Simulation summary

HSE06 run on tetragonal GeO4Si (I-4, No. 82), +3.6% shear strain between [100] and [001] finished: calculated band gap = 6.8 eV
PBEsol run on Zn3CdGa2N2O4 (P1), +1.5% uniaxial strain along [100] finished: mean atomic volume = 12 Å³/atom